Computed values

orthorhombic NbBr5 (Pnma) was studied in rev-vdW-DF2 (remark: on a k-mesh that can miss the band edges), where its theoretical band gap equals 1.43 eV. When NbBr5 (phase not stated) is measured, the band gap is 2.0 eV.
a free-standing α-Al2O3(0001) slab (corundum, R-3c) with 8 cation layers (Miller indices referred to a 4.8 × 4.8 × 13.0 Å cell, under +2% biaxial strain, clean surfaces) was studied in one-shot HSE06 on r²SCAN+rVV10 orbitals and geometries (remark: this method missed its lab check; the k-mesh can miss a band edge), where its ionisation energy (from the bulk band edge, mean of both faces) equals 7.74 eV.
Within RPBE, diffusion of nickel along the Σ3 (111)[1-10] symmetrical tilt grain boundary in body-centered cubic tungsten (remark: the same calculation in r2SCAN missed its lab check) is found to have an energy of the substitutional Ni above the most stable state of Ni there of 0.18 eV and an energy of the Ni interstitial or interstitialcy above the most stable state of Ni there of 0.00 eV.
Within r²SCAN-D4//ωB97X-D3(BJ), the gas-phase dissociative ionization e⁻ + BH(NMe3) → B(NMe3)⁺ + H + 2 e⁻ (remark: not checked against measurements; a ground state's spin is unsure) is found to have a thermochemical threshold energy at 0 K of 8.90 eV.
An O vacancy (charge +1; the missing O was bonded to 1 In, 2 Ga and 1 Zn; nearest metals Ga at 1.8 Å, Zn at 2.3 Å, Ga at 2.4 Å, In at 2.5 Å and Ga at 3.6 Å) in amorphous In-Ga-Zn oxide (In:Ga:Zn = 1:2:1) was studied in HSE06 on r²SCAN geometries (remark: not checked against measurements; a learned potential made the glass; this form is never the stable one in HSE06), where its standard deviation of the whole ESR pattern from In, Ga and H hyperfine splittings equals 83.5 mT, its standard deviation of the whole ESR pattern from In, Ga and H hyperfine splittings (without the nucleus that adds most) equals 10.6 mT and its participation ratio of the spin (as a share of a cell of about 170 atoms) equals 0.030.
Within DFT (r2SCAN), a pair made of a hydrogen interstitial and a boron-on-carbon substitution in 4H-SiC (4H polytype, charge 0, Cs symmetry, local vibrational mode: the 2nd highest of 2, a bend or wag of H across its bond to B) is found to have an isotope shift of the harmonic wavenumber (D in place of the defect's H) of -421.4 cm-1 and a harmonic H/D wavenumber ratio (D in place of the defect's H) of 1.373.
Within ωB97M-V//ωB97X-D3(BJ), the gas-phase ion-pair formation e⁻ + RuMe4 → RuMe3⁺ + CH3⁻ + e⁻ (remark: not checked against measurements) is found to have a thermochemical threshold energy at 0 K of 9.92 eV.
Within transition-state theory on rev-vdW-DF2 on r²SCAN+rVV10 geometries, one H2 molecule in amorphous SiO2 with one OH group to six Si (modelled as Si36O75H6) (remark: not checked against measurements; the glass is a bond-switching model; uncertain by an order of magnitude or more; a real film may be far more permeable) is found to have a log10 of the permeability in mol/(m s Pa) (dilute gas, 25 °C, median over 5 cells) of -21.4, a log10 of the permeability in mol/(m s Pa) (dilute gas, 200 °C, median over 5 cells) of -18.4 and a log10 of the permeability in mol/(m s Pa) (dilute gas, 400 °C, median over 5 cells) of -16.9.
an extra Mg atom in amorphous SiO2 with one OH group to six Si (charge 0, mean over cells' lowest sites) was studied in PBEsol on r²SCAN geometries (remark: not checked against measurements; the glass is a bond-switching model), where its solution energy (against bulk Mg) equals -0.46 eV and its solution energy (against a free Mg atom) equals -2.18 eV.
Within ωB97M-V//ωB97X-D3(BJ), gaseous c-C4F8O (name: octafluorotetrahydrofuran) is found to have a change in the cation's energy on relaxing from the neutral's geometry of -0.88 eV.
CH3N(C)CH2CNCH3* → CH3N(C)CH2CNCH2* + H* on Co(0001) was studied in RPBE//rev-vdW-DF2, where its activation barrier from the adsorbed reactant equals 1.30 eV.
Within r²SCAN+rVV10, CF2 adsorbed on bare Cu2O(111) (coverage 0.81 per nm², intact) (remark: at best metastable, as a reacted form is lower in r2SCAN+rVV10) is found to have a deformation energy of the surface of 0.83 eV, a deformation energy of the adsorbate of 0.04 eV, an interaction energy of the deformed adsorbate and surface of -3.02 eV, a nonlocal dispersion term of the adsorption energy of -0.19 eV, a zero-point energy change on adsorption of 0.07 eV and a highest harmonic wavenumber of the adsorbate of 1128 cm-1.
Within RPBE ΔSCF on r²SCAN+rVV10 geometries, a surface O atom (bonded to 3 Ti; accepting an H bond from F; 0.1 Å below the adsorbate-free surface's top heavy atom; one of 2 alike) beside reacted hexafluorobutadiene (split into C4HF5 (with H from the slab, with no bond to the surface) and HF (with H from the slab, with no bond to the surface)) on TiN(111) with a mixed O/OH termination (O:OH = 2:1) filling all sites of the next N layer (adsorbed at an areal density of 1.08/nm²) (remark: its lab check passed, but had no case like this; an idealized termination; other products may be lower) is found to have a core-level O 1s binding energy (from the Fermi level, calibrated to one measured line) of 530.08 eV.
The reaction O-H* + SiMe3(OMe) → O-SiMe3* + MeOH (first ligand exchange) on α-cristobalite SiO2(101) with 4.9 single silanols per nm² (1.63 nm² cell) was studied in r²SCAN+rVV10 (remark: this method missed its lab check on barriers), where its activation barrier (from the adsorbed state) equals 1.30 eV, its transition-state energy (relative to the separated reactants) equals 0.47 eV and its reverse barrier (from the adsorbed products) equals 1.74 eV.
A magnesium-on-aluminum substitution in AlSb was studied in hybrid DFT (HSE06), where its distance from the Mg atom to its nearest neighbour, Sb (charge 0) equals 2.73 Å and its displacement of the Mg atom from the lattice site (charge 0) equals 0.03 Å.
Within r²SCAN+rVV10, perovskite CaTiO3 with 4 Ti replaced by Sn in a supercell of 8 formula units (stress-free P1 structure, one SQS configuration, axes of the pseudocubic cell with a ≤ b ≤ c) (remark: not checked against measurements; the cell is polar, so this may be a frozen ferroelectric's response; includes local shifts around the defects) is found to have an ionic polarization from formal charges of 5.7 μC/cm².